formula  space group  case  method  remark  scalar surface stress ½ Tr f (positive if tensile) [N/m]
InSe  I4/mmm  (110) surface, ending in InSe over InSe  r2SCAN  -  0.4
(10-1) monoclinic DyP5 surface  P21/m  outermost layer P, subsurface DyP2  r2SCAN  4f levels left out  1.1